Calculations on the reaction CH3CH(CH3)OH* → CH3C(CH3)OH* + H* on Ru(0001) precovered with 2.9 PF3 per nm² (1.02 nm² cell) with harmonic transition-state theory on RPBE//rev-vdW-DF2 (remark: may be too fast, as any rise to the separated fragments isn't counted) yield a log₁₀ of the forward rate constant k_f (s⁻¹) at 200 °C of 0.2, a log₁₀ of the forward rate constant k_f (s⁻¹) at 300 °C of 2.3 and a log₁₀ of the forward rate constant k_f (s⁻¹) at 400 °C of 3.8.
With harmonic transition-state theory on rev-vdW-DF2, we obtain for bond cleavage in CH3OH* yielding CH2OH* and H* on the (111) facet of Rh after preadsorption of 1.9 C5H4Et per nm² (simulation cell of 1.57 nm² in the surface plane) (remark: this method missed its lab check on clean surfaces' barriers) a log₁₀ of the forward rate constant k_f (s⁻¹) at 200 °C of 3.4, a log₁₀ of the forward rate constant k_f (s⁻¹) at 300 °C of 4.9, a log₁₀ of the forward rate constant k_f (s⁻¹) at 400 °C of 5.9, a base-10 logarithm of the per-site reverse rate constant in s⁻¹ at 300 °C and unit coverages of 5.2 and a common logarithm of the reaction probability per surface collision from the gas phase at 300 °C, layer blocking not included of -5.6.
Calculations on the reaction CH2CHCCCHCHC* + O* → CHCHCCCHCHC* + OH* on Ir(100) with harmonic transition-state theory on rev-vdW-DF2 (remark: this method missed its lab check on barriers) yield a log10 of the forward reaction rate per site in s⁻¹ at unit coverages and 200 °C of 2.5, a log10 of the forward reaction rate per site in s⁻¹ at unit coverages and 300 °C of 4.3, a log10 of the forward reaction rate per site in s⁻¹ at unit coverages and 400 °C of 5.6 and a base-10 logarithm of the per-site reverse rate constant in s⁻¹ at 300 °C and unit coverages of 1.5.